Interstitial Co in 4H-SiC (P63mc) (net spin 1 μB at charge 0 and 0 μB at charge -1) was studied in HSE06 (remark: one charge is never the lowest (negative U)), where its acceptor ionization energy (0/−1) equals 2.04 eV and its acceptor level (0/−1) below E_c equals 1.10 eV. Within PBE0-D3(BJ)//ωB97X-D3(BJ), the gas-phase electron-impact dissociative ionization Si(NH2) + e⁻ → NH2⁺ + Si + 2e⁻ (remark: not checked against measurements) is found to have a thermodynamic threshold energy at 0 K of 15.44 eV. An O atom (of a hydroxyl; neighbours In at 2.15 Å (which has 5 O), In at 2.20 Å (6 O), Zn at 2.27 Å (5 O); H at 0.973 Å; 0.97 Å from the defect) at interstitial H (charge +1; as a hydroxyl; nearest metals Zn at 2.3 Å, In at 2.4 Å, In at 2.5 Å, Zn at 2.6 Å and In at 3.0 Å) in amorphous In-Ga-Zn oxide (In:Ga:Zn = 5:1:6) was studied in HSE06 on r2SCAN geometries (remark: such values missed their lab check; a learned potential made the glass), where its C_Q(¹⁷O) equals -5.22 MHz and its asymmetry η_Q of the quadrupole coupling tensor equals 0.17. zinc blende AlN with Zn on 6.25% of the cation sites and W on 2.08% of the cation sites (stress-free, one quasi-random Al44Zn3WN48 cell) was studied in HSE06 on r2SCAN+rVV10 geometries (remark: not checked against measurements), where its valence band offset relative to the wurtzite phase (anion-aligned) equals 0.01 eV and its conduction-band offset relative to the wurtzite phase, aligned at the anions equals 0.29 eV. An O atom (bonded to 3 Ga; 3.49 Å from the defect) at interstitial H (charge -1; as H on metal; nearest metals In at 1.8 Å, In at 2.0 Å, Ga at 2.8 Å, In at 3.1 Å and Zn at 3.2 Å) in amorphous indium gallium zinc oxide with an atomic ratio of In:Ga:Zn = 2:2:1 was studied in r²SCAN (remark: not checked against measurements; a learned potential made the glass; usually not the lowest form at this charge; without the cell's charged background, about 0.2 eV higher per unit of positive charge; with the core hole its sign may differ), where its initial-state oxygen 1s core-electron binding energy minus its mean value in the film without defects equals 0.31 eV and its initial-state O 1s core-level shift (CLS) from the same atom's binding energy in the pristine structure equals -0.02 eV. gaseous SiCl2BrI⁺ (doublet, cation of: bromodichloroiodosilane) was studied in ωB97X-D3(BJ), where its net atomic charge of silicon in the Hirshfeld scheme equals 0.35 e, its partial charge per Cl atom (Hirshfeld) equals 0.03 e, its net atomic charge of bromine in the Hirshfeld scheme equals 0.16 e, its net atomic charge of iodine in the Hirshfeld scheme equals 0.42 e, its Hirshfeld N_α − N_β for the Si atom equals 0.01 and its Hirshfeld spin population per Cl atom equals 0.00. Within LAK, D03 Ni3Sb (crystal structure from r2SCAN) (remark: the lattice has imaginary phonons at 295 K in one or more functionals) is found to have a ballistic conductance per unit area across the (001) plane of 1.13 ×10¹⁵ S/m², a ballistic conductance per unit area across the (110) plane of 1.08 ×10¹⁵ S/m² and a ballistic conductance per unit area across the (111) plane of 1.11 ×10¹⁵ S/m². Within LAK on r2SCAN geometries, an O atom (bonded to 3 Ga and 1 Zn at 1.88 to 2.03 Å) in amorphous In-Ga-Zn oxide (In:Ga:Zn = 1:4:1) (defect-free, quenched sample 1) (remark: such values missed their lab check; a learned potential made the glass) is found to have a C_Q(¹⁷O) of -2.51 MHz. Si substituting for Ni at the coincidence interface of Pnma NiSi(010) with two sheets of graphene (substituting for Ni 1.0 Å from the interface plane, one antisite atom per 1.13 nm², matched at 4:21 surface cells, rotated by 12.6°, graphene strained by 2.4% and 1%) was studied in r2SCAN+rVV10 (remark: not checked against measurements; an idealized interface, with no sites tried inside the graphene; the antisite atom relaxes over 1 Å off that site), where its E_seg vs. substitutional solute in bulk NiSi (E_seg < 0: segregation favored) equals -1.95 eV. Within PBEsol on r2SCAN+rVV10 geometries, a wurtzite AlN (0001) slab model (space group P63mc, 4 cation layers, no substrate) (2×2 cell, with 1 × (N³⁻ added on the positive face and N³⁻ taken off on the negative face) per 33 Å² cell) (remark: not checked against measurements; unsure, as the film's gap is nearly or fully closed in r2SCAN+rVV10; rough, as the bare film leaves this phase) is found to have an energy change ΔE on adding charges to the faces of the bare film, per pair (negative if exothermic) of 3.972 eV. Within rev-vdW-DF2, Cl absorbed interstitially just under the Al-terminated (001) surface of CuAl2 (θ phase) (1.4 Cl nm⁻², minimum-energy site for 2.15 Å ≤ depth ≤ 4.3 Å) (remark: metastable, as a structure with a displaced host atom lies lower) is found to have a Cl vib. freq. (fixed host, min. of 3 modes) of 158 cm-1, a wavenumber ν̃ of the second highest of three localised chlorine vibrations in a static lattice of 170 cm-1 and a ν_max(Cl) (highest of 3 modes, fixed host) of 254 cm-1. Within HSE06, the point defect C(F) in tetragonal MgF2 (remark: a charge may not be stable) is found to have a ZPL position for electron capture by a center of charge +1 of 5.04 eV, a lattice relaxation energy for electron capture by the +1 charge state of 5.32 eV, a mean phonon energy ħω for electron capture at q = +1 of 20 meV, a lower bound to the Huang-Rhys S factor for electron capture at a centre in charge state +1 of 260.8 and a classical CC-diagram barrier to nonradiative electron trapping by a defect of charge +1 of 0.00 eV.